DFT results

compound & symmetry & method & calculated energy difference ΔE$_{g}$ between the smallest direct and fundamental band gaps in TASK [eV] \\
\hline
GaAlAsP & R3m & TASK & 0.12 \\
LuGaO$_{3}$ & P6$_{3}$cm & TASK & 0.00 \\